Calculated properties

According to Ziman's formula (on r2SCAN's electron-phonon coupling, with PBEsol's spin-orbit correction), TaGeSi [I4mm] (spin-orbit: if heavy) has a rise of the phonon-limited resistivity with temperature at 300 K in r2SCAN, with any correction for spin-orbit coupling of 0.383 % per K.
According to Ziman's formula (on r2SCAN's electron-phonon coupling, with PBEsol's spin-orbit correction), orthorhombic HfNbAs [Pnma] (spin-orbit: if heavy) has a rise of the phonon-limited resistivity with temperature at 300 K in r2SCAN, with any correction for spin-orbit coupling of 0.366 % per K.
At the Ziman's formula (on r2SCAN's electron-phonon coupling, with PBEsol's spin-orbit correction) level, tetragonal Ta2Mo3 [I4/mmm] (spin-orbit: if heavy) shows a rise of the phonon-limited resistivity with temperature at 300 K in r2SCAN, with any correction for spin-orbit coupling of 0.376 % per K.
At the Ziman's formula (on r2SCAN's electron-phonon coupling, with PBEsol's spin-orbit correction) level, kagome metal CsTi3Bi5 (spin-orbit: if heavy) shows a rise of the phonon-limited resistivity with temperature at 300 K in r2SCAN, with any correction for spin-orbit coupling of 0.355 % per K.
At the Ziman's formula (on r2SCAN's electron-phonon coupling, with PBEsol's spin-orbit correction) level, orthorhombic TaIr [Cmcm] (spin-orbit: if heavy) shows a rise of the phonon-limited resistivity with temperature at 300 K in r2SCAN, with any correction for spin-orbit coupling of 0.349 % per K.
At the Ziman's formula (on r2SCAN's electron-phonon coupling, with PBEsol's spin-orbit correction) level, Zr2TaB6 [P6/mmm] (spin-orbit: if heavy) shows a rise of the phonon-limited resistivity with temperature at 300 K in r2SCAN, with any correction for spin-orbit coupling of 0.493 % per K.
According to Ziman's formula (on r2SCAN's electron-phonon coupling, with PBEsol's spin-orbit correction), SrPtAl4Si2 [P4/mmm] (spin-orbit: if heavy) has a rise of the phonon-limited resistivity with temperature at 300 K in r2SCAN, with any correction for spin-orbit coupling of 0.392 % per K.
At the Ziman's formula (on r2SCAN's electron-phonon coupling, with PBEsol's spin-orbit correction) level, Sc2TcAu [Fm-3m] (spin-orbit: if heavy) shows a rise of the phonon-limited resistivity with temperature at 300 K in r2SCAN, with any correction for spin-orbit coupling of 0.372 % per K.
At the Ziman's formula (on r2SCAN's electron-phonon coupling, with PBEsol's spin-orbit correction) level, Cu2ZnGaTe4 [I-42m] (spin-orbit: if heavy) shows a rise of the phonon-limited resistivity with temperature at 300 K in r2SCAN, with any correction for spin-orbit coupling of 0.350 % per K.
According to Ziman's formula (on r2SCAN's electron-phonon coupling, with PBEsol's spin-orbit correction), β-PdBi2 (spin-orbit: if heavy) has a rise of the phonon-limited resistivity with temperature at 300 K in r2SCAN, with any correction for spin-orbit coupling of 0.336 % per K.
According to Ziman's formula (on r2SCAN's electron-phonon coupling, with PBEsol's spin-orbit correction), AlB2-type TaB2 [P6/mmm] (spin-orbit: if heavy) has a rise of the phonon-limited resistivity with temperature at 300 K in r2SCAN, with any correction for spin-orbit coupling of 0.405 % per K.
At the Ziman's formula (on r2SCAN's electron-phonon coupling, with PBEsol's spin-orbit correction) level, tetragonal Hf3C2N [I4/mmm] (spin-orbit: if heavy) shows a rise of the phonon-limited resistivity with temperature at 300 K in r2SCAN, with any correction for spin-orbit coupling of 0.467 % per K.
At the Ziman's formula (on r2SCAN's electron-phonon coupling, with PBEsol's spin-orbit correction) level, hexagonal tantalum monophosphide (TaP) [P-6m2] (spin-orbit: if heavy) shows a rise of the phonon-limited resistivity with temperature at 300 K in r2SCAN, with any correction for spin-orbit coupling of 0.411 % per K.
At the Ziman's formula (on r2SCAN's electron-phonon coupling, with PBEsol's spin-orbit correction) level, orthorhombic Hf2AlSi2 [Immm] shows a rise of the phonon-limited resistivity with temperature at 300 K in r2SCAN, with any correction for spin-orbit coupling of 0.381 % per K.
According to Ziman's formula (on r2SCAN's electron-phonon coupling, with PBEsol's spin-orbit correction), tetragonal YTh2H6 [I4/mmm] (spin-orbit: if heavy) has a rise of the phonon-limited resistivity with temperature at 300 K in r2SCAN, with any correction for spin-orbit coupling of 0.419 % per K.
According to Ziman's formula (on r2SCAN's electron-phonon coupling, with PBEsol's spin-orbit correction), orthorhombic TaMo [Imma] (spin-orbit: if heavy) has a rise of the phonon-limited resistivity with temperature at 300 K in r2SCAN, with any correction for spin-orbit coupling of 0.369 % per K.
According to Ziman's formula (on r2SCAN's electron-phonon coupling, with PBEsol's spin-orbit correction), Rh3Sn2Ge [P-6] (spin-orbit: if heavy) has a rise of the phonon-limited resistivity with temperature at 300 K in r2SCAN, with any correction for spin-orbit coupling of 0.349 % per K.
At the Ziman's formula (on r2SCAN's electron-phonon coupling, with PBEsol's spin-orbit correction) level, Y3Te4 [Pm-3m] (spin-orbit: if heavy) shows a rise of the phonon-limited resistivity with temperature at 300 K in r2SCAN, with any correction for spin-orbit coupling of 0.354 % per K.
According to Ziman's formula (on r2SCAN's electron-phonon coupling, with PBEsol's spin-orbit correction), Lu3SiSe2 [P-3m1] (spin-orbit: if heavy) has a rise of the phonon-limited resistivity with temperature at 300 K in r2SCAN, with any correction for spin-orbit coupling of 0.352 % per K.
At the Ziman's formula (on r2SCAN's electron-phonon coupling, with PBEsol's spin-orbit correction) level, cubic protactinium carbide (PaC) [Fm-3m] (spin-orbit: if heavy) shows a rise of the phonon-limited resistivity with temperature at 300 K in r2SCAN, with any correction for spin-orbit coupling of 0.419 % per K.
According to Ziman's formula (on r2SCAN's electron-phonon coupling, with PBEsol's spin-orbit correction), orthorhombic BiSc5Se4 [Immm] has a rise of the phonon-limited resistivity with temperature at 300 K in r2SCAN, with any correction for spin-orbit coupling of 0.344 % per K.
According to Ziman's formula (on r2SCAN's electron-phonon coupling, with PBEsol's spin-orbit correction), orthorhombic ZrTaB4 [Immm] has a rise of the phonon-limited resistivity with temperature at 300 K in r2SCAN, with any correction for spin-orbit coupling of 0.465 % per K.
At the Ziman's formula (on r2SCAN's electron-phonon coupling, with PBEsol's spin-orbit correction) level, trigonal Na2ScIn3Te6 [P-3m1] (spin-orbit: if heavy) shows a rise of the phonon-limited resistivity with temperature at 300 K in r2SCAN, with any correction for spin-orbit coupling of 0.341 % per K.
At the Ziman's formula (on r2SCAN's electron-phonon coupling, with PBEsol's spin-orbit correction) level, tetragonal zirconium silicon telluride (ZrSiTe) [P4/nmm] (spin-orbit: if heavy) shows a rise of the phonon-limited resistivity with temperature at 300 K in r2SCAN, with any correction for spin-orbit coupling of 0.394 % per K.
At the Ziman's formula (on r2SCAN's electron-phonon coupling, with PBEsol's spin-orbit correction) level, monoclinic Sc5SbTe5 [C2/m] shows a rise of the phonon-limited resistivity with temperature at 300 K in r2SCAN, with any correction for spin-orbit coupling of 0.363 % per K.
At the Ziman's formula (on r2SCAN's electron-phonon coupling, with PBEsol's spin-orbit correction) level, orthorhombic LuHf2Be2Ge2 [Immm] (spin-orbit: if heavy) shows a rise of the phonon-limited resistivity with temperature at 300 K in r2SCAN, with any correction for spin-orbit coupling of 0.402 % per K.
According to Ziman's formula (on r2SCAN's electron-phonon coupling, with PBEsol's spin-orbit correction), hexagonal TiWC2 [P6_3/mmc] (spin-orbit: if heavy) has a rise of the phonon-limited resistivity with temperature at 300 K in r2SCAN, with any correction for spin-orbit coupling of 0.488 % per K.
At the Ziman's formula (on r2SCAN's electron-phonon coupling, with PBEsol's spin-orbit correction) level, Ta2N [P-31m] (spin-orbit: if heavy) shows a rise of the phonon-limited resistivity with temperature at 300 K in r2SCAN, with any correction for spin-orbit coupling of 0.371 % per K.
According to Ziman's formula (on r2SCAN's electron-phonon coupling, with PBEsol's spin-orbit correction), Sc3HgO [Pm-3m] (spin-orbit: if heavy) has a rise of the phonon-limited resistivity with temperature at 300 K in r2SCAN, with any correction for spin-orbit coupling of 0.413 % per K.
At the Ziman's formula (on r2SCAN's electron-phonon coupling, with PBEsol's spin-orbit correction) level, hexagonal hafnium lead carbide (Hf2PbC) [P6_3/mmc] (spin-orbit: if heavy) shows a rise of the phonon-limited resistivity with temperature at 300 K in r2SCAN, with any correction for spin-orbit coupling of 0.371 % per K.
At the Ziman's formula (on r2SCAN's electron-phonon coupling, with PBEsol's spin-orbit correction) level, tetragonal Mg6GeSb [P4/nmm] (spin-orbit: if heavy) shows a rise of the phonon-limited resistivity with temperature at 300 K in r2SCAN, with any correction for spin-orbit coupling of 0.370 % per K.
According to Ziman's formula (on r2SCAN's electron-phonon coupling, with PBEsol's spin-orbit correction), tetragonal Ta3Re [P4/mmm] (spin-orbit: if heavy) has a rise of the phonon-limited resistivity with temperature at 300 K in r2SCAN, with any correction for spin-orbit coupling of 0.358 % per K.